Calculated properties

1. α-BaZr(PO4)2: HSE06 electronic part of the relative permittivity (εel) 2.78, optical refractive index 1.67, optical anisotropy Δn 0.023, R (below Eg) 0.063, αe 16.0 Å³ per formula unit